When FeRh4ZnSn2 (space group P4/mmm) is calculated with PBEsol+DMFT (remark: not the ground state), the highest long-lived on-site d-electron moment in the paramagnetic (PM) phase is 2.903 μ_B and the largest instantaneous d-electron local moment is 3.027 μ_B.